DFT results

Calculations on Li2Ga2TaVS8 (C2/m) with DFT-PBEsol yield a cell volume per atom of 18.7 Å3/atom.